Simulation summary

Crystal; Symmetry; Case; Theory; Remark; Result
cobalt nickel platinum boride (Co2NiPtB4); #8; -; PBEsol; doubtful: the cell and its end members may not have kept one structure; E_mix (ref. CoNiB2 and CoPtB2, both C2/m) 12.35 meV/atom
Ru2CoCu4Al; R3m; -; PBEsol; -; "average DOS within approximately ±0.4 eV of the Fermi level 0.783 states/eV per atom; degree of spin polarisation around EF -14.64 %; highest spin moment of any atom 1.589 μB"
In3Al3N5P; #8; neutral Al-site vacancy (site 2 of 3), pure-element reservoirs, 36-atom supercell; r2SCAN; -; E_form 5.43 eV
Zr2TiMo3N6; P312; S substituting for N, 1 in 18; r2SCAN; doubtful: the cells may differ in a second way, such as a distortion that only some of them made, so their differences needn't come from the stated change; average DOS within approximately ±0.4 eV of the Fermi level 0.319 states/eV per atom
double perovskite barium lutetium tantalate; -; Y on the Ba site, on 1 of 8 sublattice sites; optB88-vdW; doubtful: it includes the strain energy of another functional's geometry; substitutional energy 1.98 eV
Gd2Te3 (gadolinium(III) telluride); #62; (001) surface plane, thickness t = 11.6 Å; TASK; -; highest spin moment of any atom 6.813 μB
chromium nickel nitride (CrNiN2); #122; -; HSE06; doubtful; highest spin moment of any atom 1.998 μB
Yb-Pb compound YbPb3; #221; (111) surface plane, thickness t = 5.6 Å; PET-OMat-S (machine-learned potential); -; γ_surf 0.43 J/m2
Pd-Ga-Al compound PdGa4Al; #140; -; HSE06; -; bulk modulus K 90 GPa
sodium tantalum nitride (NaTaN2); #122; -; revPBE0; -; "calculated widest DOS gap near the Fermi level EF 4.563 eV; calculated energy gap between occupied and unoccupied states 4.563 eV"
HfAuAg; P4/nmm; (100) surface, 8.6 Å film; HISS+SOC; -; average DOS within approximately ±0.2 eV of the Fermi level 0.462 states/eV per atom
Au-In compound AuIn8; #139; (100) surface plane, thickness t = 9.8 Å; PBEsol; -; work function φ 3.86 eV
Ta-W-Mo compound Ta3W2Mo4; #164; neutral Mo-site vacancy (next to 4 Ta and 4 W), simulation box of 36 atoms; HSE03; -; average DOS within approximately ±0.4 eV of the Fermi level 0.485 states/eV per atom
Ga4Al4N7P; #8; neutral P on the Ga site (site 3 of 4), simulation box of 32 atoms; PBEsol+D3(BJ); -; calculated energy gap between occupied and unoccupied states 0.135 eV
Mg2Ge2SbAs3; #5; -; mBEEF; doubtful: it includes the strain energy of another functional's geometry; E_mix (ref. MgGeAs2 and MgGeSb2, both I-42d) 13.27 meV/atom
Ir2In5; C2/c; (001) surface, 11.4 Å film; PBEsol; -; average DOS within approximately ±0.2 eV of the Fermi level 0.397 states/eV per atom